Calculated properties

chalcopyrite BCuSe₂(110) slab, t_film = 5.6 Å; HSE06 hybrid DFT; mean distance to the nearest neighbour 2.084 Å; distance between the film's outermost nuclei 4.611 Å; shortest distance between two atoms 1.916 Å
ordered Zr₀.₅Ti₀.₅Te₂ (P2/m, no. 10), point defect Te_Ti⁰, 24-atom cell, μi = μi(pure element); rVV10; defect formation energy 2.82 eV
Co₃FeSc₄, thin (100)-oriented layer, film thickness ~9 Å, {110}-oriented with respect to the parent cubic axes, Ni in place of the outermost Co; r2SCAN meta-GGA; density of states within about 0.2 eV of the Fermi level 0.683 states/eV per atom; spin polarisation near the Fermi level -32.63 %; largest spin moment on one atom 2.428 μB
ClSSc (Pmmn, no. 59), 2D form, 2 ML; TPSS; computed smallest direct gap 2.216 eV
Janus SSeSn, point defect Sn_Se⁰, 27-atom host supercell; rev-vdW-DF2; mean outward shift of the defect site's first shell of neighbours 0.028 Å; largest shift of a host atom 0.568 Å
Co₂CuF₈Sr(010) slab (Cmmm, no. 65), t_film = 10.8 Å; r2SCAN+rVV10; largest spin moment on one atom 2.751 μB
S₂Sn (Cmc2₁, no. 36); rev-vdW-DF2; volume 23.1 Å³ per atom
Co3Cu (P-6m2); DFT (PBEsol); lattice constant a 2.459 Å; lattice constant c 16.21 Å